Compound, Case, Functional, Energy relative to the unstrained cell [meV/atom], "Uniaxial stress, positive in tension [GPa]"
rutile TiO2, +2% uniaxial strain along [100], PBE, 1.862, 2.892